First-principles data

CaMg2Au4In (R-3m, No. 166) by r2SCAN → unscreened plasma energy of free electrons 6.26 eV, lowest plasmon 11.28 eV, plasmonic quality −ε1/ε2 at 633 nm 0.69, sunlight absorbed by an opaque piece 24 %, daylight through a 10 nm film 22 %, width of hyperbolic range 0.00 eV
Na2NiRhF8 (Cmmm, No. 65) by r2SCAN+U → field gradient Vzz (Na) 0.94 ×10²¹ V/m², field gradient's asymmetry (Na) 0.78, quadrupole coupling size (Na) 2.37 MHz, highest NQR line (Na) 1.30 MHz, field gradient Vzz (Ni) -14.1 ×10²¹ V/m², field gradient's asymmetry (Ni) 0.07
In2H2Te2SO11 (C2/c, No. 15) by r2SCAN+rVV10 → energy above hull 0.0 meV/atom, cohesive energy 4.20 eV/atom, density 4.97 g/cm³, formation energy with spin-orbit coupling -1.447 eV/atom
CuFe2S4 (R3m, No. 160) by r2SCAN → mean Bader basin volume (Cu) 13.1 Å³, mean Bader basin volume (Fe) 9.1 Å³, mean Bader basin volume (S) 19.4 Å³
Ba3CaCuSi6O17 (Ama2, No. 40) by r2SCAN → formation energy -3.0 eV per atom
La3Pt2Au3 (Cmcm, No. 63) by r2SCAN → electrons per atom (filled shells, La 5d) 2.1, band centre from the Fermi level (filled shells, La 5d) -2.83 eV, electrons per atom (filled shells, La 4f) 0.2, band centre from the Fermi level (filled shells, La 4f) -2.56 eV, electrons per atom (filled shells, Pt 5d) 9.0, band centre from the Fermi level (filled shells, Pt 5d) -3.09 eV
Sr2In5Sn4 (C2/m, No. 12) by r2SCAN → mean Bader basin volume (Sr) 21.6 Å³, mean Bader basin volume (In) 28.4 Å³, mean Bader basin volume (Sn) 34.8 Å³
NaInGa2Cl8 (P-3) by r2SCAN+rVV10 → nearest neighbours (Ga–Cl) 2.18 Å, nearest neighbours (Na–Cl) 2.74 Å, nearest neighbours (In–Cl) 3.59 Å
TaF5 (C2/c, No. 15) by r2SCAN → r2SCAN gap without the coupling 5.81 eV
Ti4Ta2Ge3C3 (C2/c, No. 15) by r2SCAN → plasma frequency 4.68 eV, rms Fermi velocity 5.45 ×10⁵ m/s, resistivity times mean free path 13.1 ×10⁻¹⁶ Ω m², lowest plasma frequency 3.69 eV, highest plasma frequency 5.11 eV, resistivity times mean free path along best axis 11.5 ×10⁻¹⁶ Ω m²
Y5GaAl2 (I4/mcm, No. 140) by r2SCAN → formation energy -0.4 eV per atom
Ba3Y2O6 (Pbam, No. 55) by r2SCAN → formation energy -3.2 eV per atom